At the DFT-r2SCAN level, perovskite CaRuO₃ (121) shows a surface energy σ of 1.43 J m-2.
According to DFT-r2SCAN, tetragonal Tm₅Mg₂S₈ (110) [I4/mmm] has a surface energy σ of 0.61 J m-2.
According to DFT-r2SCAN, the (10-1) surface of Al3BS6 [Pc] has a surface energy σ of 0.40 J m-2.
According to DFT-r2SCAN, monoclinic WNiB₂ (100) [C2/m] (spin polarization neglected) has a surface energy σ of 2.46 J m-2.